{"formula": "monoclinic Ga2O3", "case": "iron-aluminum pair (Fe_Ga–Al_Ga), charge +1, spin 2, on the Ga site with 6 O at a mean 2.00 Å and the Ga site with 6 O at a mean 2.00 Å, about C1 symmetry, nucleus: Fe with 6 O at 1.86 to 2.18 Å, part of the defect and with the most spin", "xc": "r2SCAN on HSE06 geometries", "remark": "transition-metal guests' couplings missed their lab check; the ground state is unsure; the orbital term is left out, and may be large", "isotropic ⁵⁷Fe hyperfine coupling a [MHz]": -13.5, "axial ⁵⁷Fe hyperfine coupling b (A∥ = a + 2b) [MHz]": 3.66}